First-principles data

Q: What does PBE0 give for InKAs in C2/m?
A: The theoretical band-gap energy is 1.5 eV.

Task: estimate the HISS result for Sn₂Pb₃Sr₃O₂ in R-3m (2/2 SL).
Answer: theoretical band-gap energy 0.0 eV

Task: estimate the PBEsol+DMFT result for NiSnBiSb in Pm (1 + 1 superlattice).
Answer: theoretical band-gap energy 0.0 eV

Q: What does DFT (PBEsol) give for Mg2CoCd3 in R-3m?
A: The theoretical band-gap energy is 0.0 eV.

Q: What does HSEsol give for 4H-GeC in P6₃mc?
A: The theoretical band-gap energy is 3.0 eV.

Task: estimate the hybrid DFT (HSE06) result for CdMgTeSe in P4/mmm (1/1 SL).
Answer: theoretical band-gap energy 0.0 eV

Task: estimate the PBE0@PBE result for Zn₃Cd₃SeSTe₄ in P1 (2/2 SL) (remark: doubtful: differences from other cells or methods may come from unequal k-meshes, smearings or other settings).
Answer: theoretical band-gap energy 1.9 eV

Q: What does MGGAC give for SiGeS₄ in I-4 (1/1 SL)?
A: The theoretical band-gap energy is 3.4 eV.

Q: What does GFN1-xTB (tight binding) give for TiSeS in R-3m (4/4 SL)?
A: The theoretical band-gap energy is 0.0 eV.

Q: What does DFT (PBEsol) give for U2BiSbTe2 in P-4m2 (1 + 1 superlattice)?
A: The theoretical band-gap energy is 0.0 eV.

Q: What does revM11 give for ScNaS₂ in P3m1?
A: The theoretical band-gap energy is 7.7 eV.

Q: What does DFT (PBEsol) give for W₃Mo₃Ta₂ in Pmmm (1/1 SL)?
A: The theoretical band-gap energy is 0.0 eV.